Calculated properties

| Compound | Space group | System | Functional | Remark | Result |
|---|---|---|---|---|---|
| Ru5Si3 | Pbam | - | rev-vdW-DF2 | - | nearest-neighbour Ru-Ru distance 2.675 Å; d_min(Ru-Si) 2.378 Å; nearest-neighbour Si-Si distance 3.041 Å |
| Ru | P6_3/mmc, No. 194 | uniaxial tension along [0001] superimposed on a constant hydrostatic tensile stress of 2 GPa, other stress components relaxed, stress and strain relative to the hydrostatic state | r2SCAN meta-GGA | past the first instability in r2SCAN | d_min(Ru–Ru) at peak stress (neighbor pairs of the unstrained lattice) 2.63 Å; longest Ru–Ru bond length at peak stress (bonds as defined in the unstrained crystal) 2.93 Å |